First-principles data

HSE run on zinc-blende InN, at 10 GPa finished: computed lowest direct bandgap = 0.758 eV [measured: InN (zincblende, F-43m) at ambient pressure: band gap 0.61 eV (direct)]
HSE12s run on LiTaPtZn (F4̄3m, No. 216) finished: computed lowest direct bandgap = 1.756 eV, orientationally averaged effective hole mass (harmonic average) = 0.368 m₀
HSE run on Pb₃CdSSe₃ (Imm2, No. 44) finished: computed lowest direct bandgap = 1.582 eV, orientationally averaged effective hole mass (harmonic average) = 0.224 m₀
TASK run on MgHg2Pb2Se5 (I-4m2) finished: computed lowest direct bandgap = 1.570 eV
HSE run on La₂Si₂O₇ (C2/m, No. 12), at 10 GPa finished: computed lowest direct bandgap = 6.521 eV, median of the energy distribution of optical transitions = 12.57 eV
HSE run on TiSi₂O₆ (C2, No. 5), +3.6% uniaxial strain along [010], other dimensions held finished: computed lowest direct bandgap = 6.084 eV
r²SCAN run on ScInO₃ (Pmn2₁, No. 31) finished: computed lowest direct bandgap = 3.098 eV
HSE06+D3 run on α-ruthenocene (C₁₀H₁₀Ru), +1.5% shear strain between [100] and [001] finished: computed lowest direct bandgap = 5.181 eV, strain energy Es = 0.050 meV atom⁻¹, tangential stress = 0.092 GPa
optB86b-vdW run on PbCdSTe (R3m, No. 160), +3% biaxial strain in the (0001) plane finished: computed lowest direct bandgap = 0.558 eV
r2SCAN+D3(BJ) run on C2H6Zn (P21/c), on the lattice of C2H6Cd finished: computed lowest direct bandgap = 4.855 eV
HSE run on Zn₂SnSiSb₄ (I4̄, No. 82) finished: computed lowest direct bandgap = 0.869 eV
TPSS run on Mg₃TeSe₂ (Immm, No. 71) finished: computed lowest direct bandgap = 1.068 eV
r2SCAN+D3(BJ) run on InGaAlTe3 (Cm), +2.4% biaxial strain in the (001) plane finished: computed lowest direct bandgap = 1.461 eV
RS-DDH run on LuScCu₂O₂Se₂ (P4mm, No. 99), -4.5% uniaxial strain along [110], other dimensions held finished: computed lowest direct bandgap = 2.320 eV, median of the energy distribution of optical transitions = 6.219 eV
HSE06+D3 run on C₆H₁₀Cl₄N₄Pd (P1̄, No. 2) finished: computed lowest direct bandgap = 3.621 eV
B3LYP run on CuMgAlSe₃ (Cm, No. 8), on the lattice of CuCdAlSe3 finished: computed lowest direct bandgap = 2.207 eV